DFT results

Tl₂Cd₃Sb₃ in P1̄, triclinic, lead substituting for antimony (Pb_{Sb}) (next to 3 Cd and 1 Sb), sublattice concentration 1/12 by DFT (LDA) (remark: doubtful: it includes the strain energy of another functional's geometry) => substitution energy 0.56 eV
Mg2Ga in P-62m, Sn substituting for Mg (13-fold site), 1 in 18 by DFT (LDA) (remark: doubtful: it includes the strain energy of another functional's geometry) => substitution energy 0.42 eV
Ru₃WTa₄ in I4/mmm, tetragonal, neutral tantalum vacancy (V_{Ta}), pure-element reservoirs, 32-atom supercell by DFT-PBEsol => defect formation enthalpy ΔHf 2.02 eV
NbTiCAs in P3̄m1, trigonal, nitrogen substituting for carbon (N_{C}) (next to 6 Nb), sublattice concentration 1/8 by OFR2 => D(E) averaged from about 0.4 eV below to about 0.4 eV above EF 0.306 states/eV per atom